{"formula": "Pd9CuBi2", "sg": "P4/mmm", "case": "neutral He interstitial, 24-atom cell, from the pure elements", "xc": "r2SCAN+SOC", "remark": "doubtful: it includes the strain energy of another functional's geometry", "defect formation energy [eV]": 3.16}
{"formula": "Y2Ni4CuAs3", "sg": "P-4m2", "case": "neutral Y interstitial, 30-atom cell, from the pure elements", "xc": "PBEsol", "defect formation energy [eV]": 3.35}
{"formula": "SnSiGe2", "sg": "Pmm2", "case": "neutral Ge vacancy (site 3 of 6), 32-atom cell, from the pure elements", "xc": "optPBE-vdW", "remark": "doubtful: it includes the strain energy of another functional's geometry", "defect formation energy [eV]": 1.77}
{"formula": "Pt5AuZn2", "sg": "Pbam", "case": "neutral Au antisite on the Pt site (site 1 of 3), 32-atom cell, from the pure elements", "xc": "HSE06", "remark": "doubtful: it includes the strain energy of another functional's geometry", "defect formation energy [eV]": 0.28}
{"formula": "Pt3NiAl4", "sg": "P4/mmm", "case": "neutral Pt vacancy (8-fold site), 32-atom cell, from the pure elements", "xc": "PBEsol", "defect formation energy [eV]": 1.39}
{"formula": "BaPtPdIn2", "sg": "P4/nmm", "case": "neutral Ba interstitial, 30-atom cell, from the pure elements", "xc": "r2SCAN+SOC", "remark": "doubtful: it includes the strain energy of another functional's geometry", "defect formation energy [eV]": 2.22}
{"formula": "Pb4S3Se", "sg": "Fmm2", "case": "neutral S-on-Pb antisite (next to 5 S and 1 Se), 32-atom cell, from the pure elements", "xc": "r²SCAN", "defect formation energy [eV]": 3.19}
{"formula": "TiCo2Al3", "sg": "P4/mmm", "case": "neutral Ti-on-Co antisite, 24-atom cell, from the pure elements", "xc": "SevenNet-l3i5 (machine-learned potential)", "defect formation energy [eV]": 1.71}
{"formula": "Bi2Sb2SeTe5", "sg": "C2/m", "case": "neutral Sb-on-Te antisite (next to 3 Bi), 40-atom cell, from the pure elements", "xc": "r2SCAN+D3(BJ)", "remark": "doubtful: it includes the strain energy of another functional's geometry", "defect formation energy [eV]": 1.09}
{"formula": "Sr6AuN", "sg": "C2/m", "case": "neutral N vacancy, 32-atom cell, from the pure elements", "xc": "PET-OMat-S (machine-learned potential)", "defect formation energy [eV]": 1.54}
{"formula": "Si3CGe2", "sg": "P3m1", "case": "neutral Ge vacancy (site 2 of 2), 24-atom cell, from the pure elements", "xc": "PBEsol", "remark": "doubtful", "defect formation energy [eV]": 1.60}
{"formula": "Ba6AgN", "sg": "R-3", "case": "neutral N vacancy, 32-atom cell, from the pure elements", "xc": "r²SCAN", "defect formation energy [eV]": 1.56}